WSiC2 (P6_3mc, no. 186), neutral antisite Si on the C sublattice (4-fold site), 32-atom simulation cell
functional: DFT-PBEsol
mean outward shift of the defect site's first shell of neighbours: 0.356 Å
largest shift of a host atom: 0.741 Å

Ge3SiO8 (P2/m, no. 10), neutral antisite Si on the Ge sublattice (site 2 of 2), 48-atom simulation cell
functional: DFT-r2SCAN
mean outward shift of the defect site's first shell of neighbours: -0.073 Å
largest shift of a host atom: 0.083 Å